Simulation summary

Within r2SCAN, a neutral Hf vacancy in MgSc2Hf in R-3m (36-atom cell, from the pure elements) is found to have an energy of formation of 2.33 eV.
A neutral missing copper atom (v_Cu) (next to 4 Ag and 8 Cu) in PtAgCu6 in #123 (relative to the pure elements, supercell of 32 atoms) was studied in r2SCAN, where its energy of formation equals 0.80 eV.
A neutral Sc vacancy in Y3ScO in Pm-3m (35-atom cell, from the pure elements) was studied in PBEsol, where its energy of formation equals 1.54 eV.
A neutral missing aluminum atom (v_Al) (4-fold site) in LaIr2CoAl4 in #166 (relative to the pure elements, supercell of 32 atoms) was studied in vdW-DF (remark: doubtful: it includes the strain energy of another functional's geometry), where its energy of formation equals 2.11 eV.
A neutral missing gallium atom (v_Ga) (site 5 of 6) in Ga6P5Sb in #156 (relative to the pure elements, supercell of 48 atoms) was studied in MACE-MPA-0 (machine-learned potential), where its energy of formation equals 2.79 eV.
A neutral Ni-on-Se antisite (next to 2 Ni and 2 Pd) in Pd2NiSe4 in Imma (28-atom cell, from the pure elements) was studied in optPBE-vdW (remark: doubtful: it includes the strain energy of another functional's geometry), where its energy of formation equals 1.80 eV.
Within r²SCAN+rVV10, a neutral indium antisite on the palladium site (In_Pd) in PdNi2InSb in #156 (relative to the pure elements, supercell of 30 atoms) (remark: doubtful) is found to have an energy of formation of 0.45 eV.
Within PBEsol, a neutral missing tin atom (v_Sn) (site 1 of 3) in Ni2InSn in #25 (relative to the pure elements, supercell of 24 atoms) is found to have an energy of formation of 2.75 eV.